DFT results

r2SCAN gives a monoclinic O₄PtZn₂(111) slab in #8 (remark: may be polar) a surface energy of 1.60 J/m².
PBEsol predicts that trigonal Ca₃Ga₃Ge₂O₁₄Sb in #150 has a density of 4.69 g/cm³ and an energy above competing phases of 13 meV/atom.
r2SCAN predicts that tetragonal AlCoNb in #91 (remark: the magnetic order is undecided) has a largest atomic moment of 1.56 μB, a magnetisation of 0.46 T, a size of the spin polarisation at Fermi level of 48 % and a lead of parallel spins over the best other order of 2 meV per magnetic atom.
RPBE predicts that a hexagonal C₃MoReRh₂Ti₂(0001) slab in #186 (remark: on the second side of (0001), next to Rh) has a barrier to splitting gaseous H2O in RPBE of 0.77 eV, a barrier to splitting adsorbed H2O in RPBE of 0.93 eV, a transition-state energy for splitting H2O in RPBE of 0.77 eV and an energy of H2O's fragments side by side in RPBE of 0.10 eV.
HSE06 predicts that monoclinic AgAu₂O₆Sc₃ in #12 has a computed least direct gap of 3.29 eV and a computed band gap with spin-orbit coupling of 3.00 eV.
r2SCAN gives triclinic GdNb₂O₆ in #2 a density of 5.87 g/cm³, an energy above competing phases of 88 meV/atom and a cohesive energy of 6.89 eV/atom.
r2SCAN gives Ca2Zr10Bi2N5 in I-4m2 a bulk modulus of 109 GPa.
HSE06 predicts that Al2Ge2O7 in C2/c (carriers: electrons) has a least vertical distance from the electrons' band to the next, near its edge, in HSE06, up to 5 eV of 1.97 eV.
r2SCAN predicts that a trigonal As₆OS₂Sn₉(2-1-11) slab in #157 (remark: perhaps lowered by a distortion) has a surface energy of 0.23 J/m².
r2SCAN predicts that hexagonal Ag₂C₂SiTi₄ in #194 has a volume of 13.9 Å³ per atom.
r2SCAN predicts that monoclinic CuLiTe₂Zn in #8 has an energy of formation of -0.52 eV per atom.
PBEsol predicts that CuNb4S8 in F-43m has an energy of formation of -1.01 eV per atom.